Calculated properties

According to HSE06 on r²SCAN geometries, an O vacancy holding two H (charge +1; as H2; the missing O was bonded to 1 In and 2 Ga; nearest metals Ga at 2.1 Å, In at 2.5 Å, Ga at 2.6 Å, Ga at 2.9 Å and Ga at 3.4 Å) in amorphous InGaZnO_x (In/Ga/Zn molar ratio 1/4/1) (remark: not checked against measurements; a learned potential made the glass; this form is never the stable one in HSE06) has a second-moment width √M2 of the full In, Ga and H ESR hyperfine envelope of 62.8 mT, a standard deviation σ of the entire In, Ga and H hyperfine pattern in ESR after removing the nucleus with the largest contribution of 25.4 mT and an unpaired-spin participation ratio relative to the cell size (about 170 atoms) of 0.040. At the r²SCAN+rVV10//rev-vdW-DF2 level, the reaction Ru(C2H5)Cp(CO)2* → Ru(cyclo[CCHCHCHCH])(C2H5)(CO)2* + H* on Ru(0001) precovered with 5.0 O per nm² (1.59 nm² cell) (remark: the same calculation in rev-vdW-DF2 missed its lab check on clean surfaces' barriers) shows an intrinsic activation energy of the surface step, from the adsorbed reactant of 0.41 eV, an ETS relative to the gas-phase reactant of -2.19 eV and a change in transition-state energy from the clean surface, with both energies relative to the gas of 0.98 eV. According to DFT-r2SCAN, an O atom (bonded to 4 In; 3.03 Å from the defect) at an O vacancy (charge 0; the missing O was bonded to 3 In and 1 Ga; nearest metals Ga at 1.8 Å, In at 1.8 Å, In at 2.2 Å, In at 2.5 Å and Ga at 3.3 Å) in a-InGaO (In:Ga = 1:1) (remark: not checked against measurements; a learned potential made the glass; with the core hole its sign may differ) has an initial-state O 1s core-level binding energy shift relative to the O average in the defect-free film of 0.36 eV and a ΔEB(O 1s, initial state) with respect to the same site in the defect-free cell of 0.19 eV. At the HSE06-D3(BJ)//r²SCAN+rVV10 level, the reaction BH3(g) → BH2* + H* (dissociative adsorption; BH2 goes to the Ge atom and H to the Si atom) at the two atoms of one dimer (bare Ge and bare Si) on clean Ge(001)-2×1 (2.56 nm² cell) (remark: not checked against measurements) shows an adsorption energy before reaction (negative if bound) of -1.76 eV. At the ωB97M-V/SMD//B3LYP-D4 with no outer waters level, the aqueous [Pd(OH)5(H2O)]⁻ ion (S = 0 state in an octahedral environment) shows a highest occupied orbital eigenvalue εH of -9.921 eV, an E_LUMO (possibly a diffuse state) of -0.458 eV, a ΔG_solv (implicit solvent) of -343.5 kJ/mol and a dipole moment about the center of mass of 5.24 D. According to PBEsol on HSE06 geometries, Ti on Zr's site in monoclinic ZrO2 (space group P21/c) (charge -2, spin 1, about C1 symmetry, nucleus: Ti with 7 O at 2.15 to 2.35 Å, part of the defect and with the most spin) (remark: not checked against measurements) has a nuclear quadrupole coupling constant CQ of ⁴⁷Ti of -18.7 MHz. At the DFT-PBEsol level, YZnSn2 (space group P4/nmm) (r2SCAN structure) shows an average carrier speed at the Fermi level of 7.95 ×10⁵ m/s. According to r²SCAN+rVV10, an Al atom (bonded to 2 Cl and C, and to 3 Rh of the surface) of intact adsorbed AlMeCl2 on bare Rh(111) (coverage 1.01 per nm²) has a distance from Al to its nearest bonded Cl neighbour of 2.11 Å, a d_max(Al–Cl) of 2.24 Å, a bond distance R(Al–C) of 2.25 Å, a shortest Al–Rh bond length to the surface of 2.44 Å, a maximum Al–Rh bond distance to the substrate of 2.78 Å and a Δz above the uppermost heavy atom of the adsorbate-free surface of 2.1 Å. At the DFT-HSE06 level, Ir on Si's site in α-quartz SiO2 (space group P3221) (charge +2, spin 1/2, about C2 symmetry, nucleus: O with 2 Si at 1.59 to 1.64 Å, 3.36 Å from the atom with the most spin, mean of 2 alike) shows an isotropic ¹⁷O hyperfine constant A_iso of -0.39 MHz, a ¹⁷O dipolar hyperfine coupling T (A∥ = a_iso + 2T) of -1.39 MHz, a ¹⁷O nuclear quadrupole coupling e²Qq/h of -5.23 MHz, an EFG asymmetry (Vxx − Vyy)/Vzz of 0.18, a Voronoi spin population of the atom of 0.006 electrons and a Np↑ − Np↓ in the atom's PAW sphere of 0.005 electrons. At the transition-state theory on ωB97M-V//r²SCAN+rVV10 level, tetrakis(dimethylamido)hafnium adsorbed on a full inhibitor layer of methanethiol (bound by MeSH + OH* → CH3S* + H2O; 3.3 per nm²) on amorphous HfO2 with 6.7 OH per nm² (1.19 nm² cell, gas at 10 Pa) (remark: not checked against measurements; one patch of a glass that a learned potential made; with estimated vibrations) shows a log10 θ_mol,eq (fractional, non-reactive) at 250 °C of -10.0. At the r²SCAN+rVV10 level, wurtzite Al0.75Sc0.25N with Zr on 18.8% of the cation sites and compensating vacancies on 6.25% of the cation sites (stress-free, one quasi-random Al24Sc12Zr9N48 cell) (remark: this method missed its lab check) shows an in-plane optical dielectric constant (perpendicular to c) of 5.58 and a high-frequency relative permittivity ε∞ along c of 5.95. At the ωB97M-V//ωB97X-D3(BJ) level, gaseous MgClBr (name: bromochloromagnesium) shows a contribution of bromine 4p atomic orbitals to the molecular orbital that loses an electron on vertical ionization of 97 % and a r.m.s. radius of the orbital that loses an electron on vertical ionisation of 1.4 Å.